DFT results

compound	symmetry	functional	remark	heat of formation [eV/atom]
ScIn₃Ga₂N₆	P3m1, no. 156	MACE-MPA-0+D3(BJ) (machine-learned potential)	-	-0.47
CaPt₂Sn	P4/mmm, no. 123	r2SCAN+SOC	-	-0.63
InGa3PSb3	P3m1	GGA-PBEsol	-	-0.07
ordered Rh₂NiAl₀.₅In₂.₅	I4/mmm, no. 139	r²SCAN	-	-0.45
AlNbO₄	F4̄3m, no. 216	HSE06	-	-2.97
TiTaHfRu₃	P3m1, no. 156	GGA-PBEsol	-	-0.59
Ba₃Sn₂PbO₉	P3̄m1, no. 164	HSE06	-	-2.06
Sr₂HfS₄	I4/mmm, no. 139	GGA-PBEsol	-	-1.87
BaSrPd4Sn4	P-1	LDA	doubtful: it includes the strain energy of another functional's geometry	-0.74
Hf₃NbN₄	P6̄m2, no. 187	MACE-MPA-0 (machine-learned potential)	-	-1.62
ZrV2N3	P4/nmm	mBEEF	-	-1.21
Y4LaAl5	P4/mmm	r2SCAN+rVV10	-	-0.45